Computed values

[PBEsol] ordered Hg0.75Zn0.25Se0.5Te0.5 (Amm2), cell parameters taken from Cd3ZnSe2Te2: lowest optical-branch frequency at the BZ center (negative for an imaginary mode) = 13.36 cm-1
[PBEsol] L10 VIr, (100)-plane biaxial strain: +0.5%: lowest optical-branch frequency at the BZ center (negative for an imaginary mode) = 176.5 cm-1
[PET-OMat-S+D3(BJ) (machine-learned potential)] ordered GaP0.4As0.4Sb0.2 (R3m), at 3 GPa: lowest optical-branch frequency at the BZ center (negative for an imaginary mode) = 33.58 cm-1
[SevenNet-l3i5 (machine-learned potential)] Ni-In compound NiIn2 (Fm-3m), +2% equibiaxial strain in (001), other strain components zero: lowest optical-branch frequency at the BZ center (negative for an imaginary mode) = 102.7 cm-1
[PET-OMAD-S (machine-learned potential)] β-rubidium silanide: lowest optical-branch frequency at the BZ center (negative for an imaginary mode) = 46.80 cm-1
[MACE-MPA-0 (machine-learned potential)] ordered Ge0.375Sn0.625 (R3m): lowest optical-branch frequency at the BZ center (negative for an imaginary mode) = 24.53 cm-1
[PBEsol] ordered Mg0.75Zn0.25Se (Amm2): lowest optical-branch frequency at the BZ center (negative for an imaginary mode) = 22.01 cm-1, average electronic part of the relative permittivity = 5.073, n_∞ (orientational average) = 2.252
[r2SCAN] HfCrPt4 (Pmmm), on the lattice of HfMoPt4 (remark: doubtful): lowest optical-branch frequency at the BZ center (negative for an imaginary mode) = 47.40 cm-1
[r2SCAN] ordered Mg0.2Cd0.2Zn0.6Te (R3m): lowest optical-branch frequency at the BZ center (negative for an imaginary mode) = 23.94 cm-1
[PET-OMAD-S (machine-learned potential)] In4Ga3Sb2As5 (R3m): lowest optical-branch frequency at the BZ center (negative for an imaginary mode) = 23.73 cm-1, mean κ_lat (T = 300 K) = 10.35 W m-1 K-1, in-plane (⊥ c) lattice thermal conductivity at room temperature = 11.28 W m-1 K-1, c-axis phonon thermal conductivity κ_ph at room temperature = 8.483 W m-1 K-1, mean phonon thermal conductivity κ_ph at room temperature, excluding phonon-isotope scattering = 10.40 W m-1 K-1
[PBEsol] Sr2Ru2NiIrAs4 (C222): lowest optical-branch frequency at the BZ center (negative for an imaginary mode) = 45.91 cm-1
[PBEsol] potassium thallium iodide (KTlI2) (R3m), uniaxial strain ε = +4.5% along [11-20]: lowest optical-branch frequency at the BZ center (negative for an imaginary mode) = 40.67 cm-1, average electronic part of the relative permittivity = 4.117, n_∞ (orientational average) = 2.029
[MACE-MPA-0 (machine-learned potential)] strontium indium oxide (Sr2In2O5) (I-42m): lowest optical-branch frequency at the BZ center (negative for an imaginary mode) = 118.5 cm-1
[GFN1-xTB (tight binding)] ordered W0.25Mo0.75S2 (P-6m2) (remark: doubtful: it relaxed to a cell whose proportions differ from the given one's by over 8%): lowest optical-branch frequency at the BZ center (negative for an imaginary mode) = 13.82 cm-1
[EAM (force field)] Ti-W-Co compound Ti4WCo3 (P4/mmm): lowest optical-branch frequency at the BZ center (negative for an imaginary mode) = 82.19 cm-1
[GFN1-xTB (tight binding)] 4H-Ag (P63/mmc), +2.4% uniaxial strain along [11-20]: lowest optical-branch frequency at the BZ center (negative for an imaginary mode) = 46.04 cm-1